Crystal, Symmetry, System, Theory, Remark, Result
diamond-cubic Ge, -, "point defect Ti(i), at the measured lattice, charge +2, spin 1, about C3v symmetry, nucleus: Ge with 4 Ge at 2.44 to 2.45 Å, 6.19 Å from the atom with the most spin, mean of 6 alike", r2SCAN on HSE06 geometries, a mean over unlike nuclei or directions, N↑ − N↓ in the atom's Voronoi cell 0.004 electrons
gas-phase protolytic ligand exchange between Ti(CH3)Cl3 and (CH3)2NNH2 forming Ti(CH3N(CH3)NH)(CH3)Cl2 and HCl, -, -, PBE0-D3(BJ)//ωB97X-D3(BJ), the same calculation in ωB97M-V missed its lab check on transition metals' reaction enthalpies, heat of reaction ΔH at 298 K 16.1 kJ mol⁻¹
GeS2 in non-crystalline form, -, "one H2O molecule, single-cell bottleneck, center-to-nearest-atom distance 2.45 Å in the pristine glass, closest approach 2.22 Å between H and S", transition-state theory on r2SCAN+rVV10, not checked against measurements; a learned potential made the glass; may hold only below about 10^3 Pa; uncertain by an order of magnitude or more; a real film may be far more permeable, "log₁₀[P/(mol m⁻¹ s⁻¹ Pa⁻¹)] (that cell, dilute gas, 25 °C) -14.8"
freestanding monolayer h-BN, -, "one impact of a neutral 50 eV Ar atom, incident along the normal, aimed at a point 0.1 Å from the highest B atom, on a line that passes 0.10 Å from B at the top and 1.38 Å from N at the top, slab at 0 K, at the moment of the greatest force on the projectile", r2SCAN+rVV10 on r2SCAN geometries, "not checked against measurements; one trajectory, not a mean", potential energy change ΔE_pot from the resting slab and far-off projectile 21.74 eV
HfZrO4, Pc, "Al on Hf's site next to Al on Hf's site, polar orthorhombic phase, Hf and Zr in alternate (001) planes, charge -1, spin 1/2, about C1 symmetry, nucleus: Al with 6 O at 1.86 to 2.03 Å, part of the defect, 1.86 Å from the atom with the most spin", DD-PBE0 on HSE06 geometries, this charge is never the stable one, quadrupole coupling constant CQ(²⁷Al) -6.01 MHz; N↑ − N↓ in the atom's Voronoi cell -0.009 electrons
orthorhombic IrSi, Pnma, "Ir vacancy diffusion, self-diffusion, cell setting with b < a < c, chemical potentials bounded by the elemental phases or spontaneous vacancy formation, competing compounds not considered", PBEsol on r2SCAN geometries, the same calculation in r2SCAN missed its lab check; an upper bound; diffusion in real samples may be far faster, Q with thermal equilibrium vacancies (Ir-rich limit) 4.81 eV; Q with thermal equilibrium vacancies (Si-rich limit) 3.35 eV
chlorine on an outer S site in a free-standing TiS3 monolayer, -, -, HSE06, "such sites, shapes and spins missed their lab check", "total spin magnetisation (q = -1) 0.0 μB; separation between the Cl atom and its closest neighbour, Ti, for q = -1 2.50 Å; Bader charge on Cl (q = -1) -0.59 e"
wurtzite ZnO, P63mc, "Ag on Zn's site next to Al on Zn's site, charge 0, C1 symmetry, local vibrational mode: the 7th highest of 8, in a phonon gap", r²SCAN, "its lab check passed, but had no case like this", harmonic vibrational wavenumber 309 cm^-1
amorphous In-Ga-Zn-O (In:Ga:Zn = 1:2:1), -, "O atom (of a hydroxyl; neighbours Ga at 1.93 Å (which has 5 O), Ga at 1.94 Å (4 O); H at 0.970 Å; 0.97 Å from the defect) at interstitial H (charge +1; as a hydroxyl; nearest metals Ga at 2.5 Å, Ga at 2.5 Å, Zn at 2.9 Å, In at 3.0 Å and In at 3.9 Å)", r2SCAN with half a core hole, such values missed their lab check; a learned potential made the glass, "chemical shift of the O K absorption edge onset vs. the same atom with the defect absent 2.37 eV; ΔE_centroid (O K-edge XAS, relative to the same atom without the defect) 1.36 eV"
Si vacancy near the interface of SiO2 on the (11-20) face of 4H-SiC, -, "interface 1, 3.8 Å deep in SiC (4H polytype), site with C coordination number 4", TASK, one site in one model; shallow levels aren't counted; the defect moves or rebonds away from this site, "trap charge state in equilibrium with EF at Ev of 4H-SiC 2 e; q(EF = EC), 4H-SiC -3 e"
cubic RuSi, Pm-3m, "point defect Al(Si), chemical potentials bounded by the elemental phases or spontaneous vacancy formation, competing compounds not considered", optB86b-vdW on r2SCAN geometries, not checked against measurements, heat of solution of bulk aluminum at the Ru-rich limit -1.26 eV; heat of solution of bulk aluminum at the Si-rich limit -0.66 eV
aqueous [Si(C9H6NO)(OH)4]⁻, -, "trigonal bipyramidal, singlet, ligand bound by 1 phenolic O; ligand, in any protonation state: 8-hydroxyquinolinate", B3LYP-D4/C-PCM with no outer waters, -, highest normal-mode frequency (harmonic) 3826 cm^-1
α-cristobalite SiO2(101) with 4.9 single silanols per nm², -, "etch step (*O)SiCl3 + HCl(g) + H2O(g) → *OH + H2O(g) + SiCl4(g) (HCl breaking the last Si-O back bond, with H2O as the proton's relay; once the site has reacted with 2 HCl), 1.63 nm² cell", HSE06-D3(BJ)//r2SCAN+rVV10, r2SCAN+rVV10 missed its lab check on barriers; a higher saddle may lie on the way; the saddle covers only a later part of the step; the saddle covers only part of the step, transition-state energy minus the sum of the isolated reactant energies 0.80 eV; reverse activation energy relative to the adsorbed products 1.33 eV
"NH2 adsorbed on AlN(10-10), with one NH2 on each top Al and one H on each top N", -, "non-dissociative adsorption, θ = 1.08 nm⁻²", r2SCAN+rVV10, -, net Bader charge of the adsorbate -0.10 e; ΔE_vac on adsorption -0.11 eV; absolute net spin population of the adsorbate from Hirshfeld analysis 0.83 μB
amorphous HfO2 surface with OH at an areal density of 6.7 nm⁻², -, "N atom (bonded to 2 C and Ta; one of 4 alike) of intact adsorbed Ta(NMe2)5, coverage = 0.84/nm2", r2SCAN on r2SCAN+rVV10 geometries, "one small patch, and a learned potential made the glass; a bond of the surface opens", "atoms-in-molecules (AIM) charge on N in the ground state -1.24 e; final-state Bader charge of N, including the core-hole charge -1.18 e; Bader electrons gained by the adsorbate upon core-hole creation (overestimates the charge transfer) 0.11; max–min spread in initial-state N 1s chemical shifts among like atoms 0.52 eV"
the reaction CH3CHCH3* → CH3CCH3* + H* on Mo/Si-terminated tetragonal MoSi2(110), -, -, RPBE//rev-vdW-DF2, not checked against measurements, "energy change of the surface reaction, each species adsorbed on its own 0.37 eV"
the gas-phase ligand exchange Ti(CH3CH(CH3)O)4 + Si2H6 → TiH(CH3CH(CH3)O)3 + CH3CH(CH3)OSiH2SiH3, -, -, transition-state theory with Eckart tunneling on r2SCAN-D4//ωB97X-D3(BJ), not checked against measurements, log₁₀[k∞(100 °C)/(cm³ molec⁻¹ s⁻¹)] -23.0; log₁₀[k∞(200 °C)/(cm³ molec⁻¹ s⁻¹)] -21.5; log₁₀[k∞(300 °C)/(cm³ molec⁻¹ s⁻¹)] -20.5; log₁₀[k∞(400 °C)/(cm³ molec⁻¹ s⁻¹)] -19.8
aqueous cleavage of the Si-Si bond of SiH3-SiH3 (a cluster model of silicon) by F⁻, -, "microsolvated by 2 extra waters, 1 mol/L etchant, associative route", r2SCAN-D4/SMD//B3LYP-D4, "this method missed its lab check; the change with temperature is unreliable; rough, as its top isn't a saddle", log10(k_Eyring/s⁻¹) per bond at 80 °C with 1 mol/L etchant 0.0
amorphous In-Ga-Zn-O (In:Ga:Zn = 5:1:6), -, "O atom (bonded to 2 In and 2 Zn; 2.86 Å from the defect) at an O vacancy holding two H (charge +2; as one H on metal and a hydroxyl; the missing O was bonded to 4 Zn; nearest metals Zn at 1.9 Å, Zn at 1.9 Å, Zn at 2.0 Å, Zn at 2.0 Å and Ga at 3.6 Å)", LAK on r2SCAN geometries, "such values missed their lab check; a learned potential made the glass; the sign means little, as η is near 1", ¹⁷O NMR quadrupolar coupling parameter C_Q 4.11 MHz
vacant O site near the amorphous Al2O3/monolayer MoS2 interface, -, "at a depth of 6.2 Å in amorphous Al2O3 from interface 1, 3-fold coordinated by Al", HSE06+D3(BJ), one site in one model; one charge is only metastable; a nearby site is lower; a lower state of another sort isn't counted; includes a wider rearrangement of the stack; not converged with the cell's size; a lower structure may be missing; this method missed its lab check; includes rebonding, optical (+1 → +2) transition level above the monolayer MoS2 VBM 0.61 eV; ionic relaxation energy in charge state +2 after a vertical transition from charge state +1 2.74 eV; mass-weighted structural difference between the equilibrium geometries in charge states +2 and +1 17.1 amu^½ Å
an O vacancy with added 2 H near the interface of amorphous Al2O3 on β-Ga2O3(-201), -, 3.3 Å into the β-Ga2O3 from interface 1, HSE06, one site in one model, "net spin moment, q = 0 0.00 μB"
cubic C, Fd-3m, "point defect Li(C), spin-polarized, total moment 2 μB at charge state -1 and 1 μB at charge state -2", DD-r2SCAN, -, "generalised configuration coordinate offset ΔQ between the -1 and -2 charge states 0.48 amu^½ Å; max. atomic displacement, -1/-2 0.10 Å"
transition state of the gas-phase protolysis Pt(MeCp)(CH3)2(NH2) + NH3 → Pt(MeCp)(CH3)(NH2)2 + CH4, -, reaction path with 2S+1 = 1, ωB97X-D3(BJ), -, r(H–C) for the bond being formed 1.35 Å; Mayer bond order of the forming H-C bond 0.53
a-ZrO2-coated a-Al2O3, -, Zr atom (bonded to 7 O at 2.08 to 2.23 Å; 2.2 Å from the defect's centre; 4.0 Å into the amorphous ZrO2 from the interface) at an O vacancy (charge +2; 4.1 Å into the amorphous ZrO2 from the interface) in a stack, PBEsol ΔSCF on HSE06 geometries, atoms' shifts narrowly missed their lab check; one small model of the interface; includes a wider rearrangement of the stack, "Zr 3d core-level shift with respect to the mean binding energy in the interior of a-ZrO2 without the defect 0.44 eV; Zr 3d core-level shift in the initial-state approximation, relative to the average for atoms inside the amorphous ZrO2 in the absence of the defect 0.49 eV; final-state contribution to the Zr 3d core-level shift relative to the mean line inside defect-free amorphous ZrO2 -0.05 eV"
interstitial O2 in amorphous In-Zn-O (In:Zn = 1:1), -, "average over void-adjacent sites, EF = EC, referenced to gas-phase O2", HISS, "a learned potential made the glass; not checked against measurements, and a related check on crystals missed; without dispersion", energy of formation for charge state 0 1.44 eV
ferroelectric LiTaO3, R3c, Ni on Ta's site, r2SCAN with HSE06 band edges, a charge may not be stable; such peaks were too low in GaN; this method missed its lab check on levels, peak emission energy Eem for electron capture at charge -2 (if radiative) 2.02 eV
amorphous Si3N4 with surface concentrations [F] = 4.3 nm⁻² and [NH] = 4.3 nm⁻², -, "etch step (*N)SiF3 + CHF3(g) → *N(CHF2) + SiF4(g) (CHF3 breaking the last Si-N back bond; once the site has reacted with 2 HF), Si site with initial Si-F bond lengths of 1.57, 1.58 and 1.58 Å and Si-N of 1.67 Å, cleavage of the 1.67 Å bond, 1.16 nm² surface cell", HSE06-D3(BJ)//r2SCAN+rVV10, "its edge-sharing tetrahedra may be unusually reactive; one patch of a glass that a learned potential made; one site of one small amorphous model; the surface is metastable, as it has a lower form", "calculated post-step slab gap (thin slab, incl. surface states, free of gaseous products) 5.07 eV; position of the slab's highest occupied electronic level after the step and loss of any gaseous product (vacuum level set to zero) -6.67 eV; bottom of the slab's unoccupied states relative to vacuum at the end of the step, with any evolved gas removed -1.60 eV"
amorphous ZrF4 (a-ZrF4), -, "reaction Zr* + F* + SiI4(g) → ZrI* + SiFI3(g) at a top Zr atom (originally bonded to 6 F), lateral cell area of 1.39 nm²", r2SCAN+rVV10, not checked against measurements; one site of one small amorphous model, ligand uptake energy (negative = exothermic) -0.20 eV
"oxalic acid cleavage of the Ta-O bond in TaO(OH)2-OTaO(OH)2, a cluster model of Ta2O5, in aqueous solution", -, "plus 3 explicit H2O, etchant conc. 1 M, route beginning with attachment of the incoming group to the metal", ωB97M-V/SMD//B3LYP-D4, "this method missed its lab check; the change with temperature is unreliable; the metal has fewer neighbors than in many solids, so may react far more easily than its film; the metal may hold too few waters; ωB97M-V's barriers on metals are below measured ones; forms with a further bridge, which can be much lower, were left out", "overall free-energy barrier ΔG‡ (80 °C, largest climb from the reactants or any earlier minimum) 62.2 kJ mol⁻¹; log10(k_Eyring/s⁻¹) per bond at 80 °C with 1 mol/L etchant 3.7"
hexagonal Hf, P63/mmc, "vacancy-mediated migration of Fe, substitutional on the Hf site, paired with V_Hf", PBEsol on r2SCAN geometries, the same calculation in r2SCAN missed its lab check on differences between solutes, activation energy of diffusion with equilibrium vacancies 3.00 eV; activation energy for diffusion with a frozen-in vacancy concentration 0.65 eV
reaction [Co(H2O)6]²⁺ + C9H6NO⁻ ⇌ [Co(C9H6NO)(H2O)4]⁺ + 2 H2O in aqueous solution, -, "ligand, in any protonation state: 8-hydroxyquinolinate", LC-ωPBE-D3(BJ)/SMD//B3LYP-D4 with no outer waters, the same calculation in ωB97M-V/SMD missed its lab check; the method's mean absolute error on like measurements is 10.4 log units, lg K for complex formation at 25 °C 18.7
ZnSnO3 in non-crystalline form, -, "reaction Zn-O + NH3 → Zn-NH2 + H-O of one molecule with one Zn-O bond, for one 1.92 Å Zn–O bond chosen for a low-energy transition state, attacked Zn bonded to 4 O, leaving O bonded to 2 Zn and 1 Sn at 123° and 125° to that bond", rev-vdW-DF2 on r2SCAN+rVV10 geometries, "barely checked against measurements; a learned potential made the glass; other bonds change too; probably about 0.2 eV too low, to judge by coupled cluster on molecules; the search is unsure in glasses with a metal; includes the molecule's move from another atom, where it may react more easily; the attacked bond doesn't fully break", barrier height from the molecule's lowest-energy configuration adjacent to the bond 0.78 eV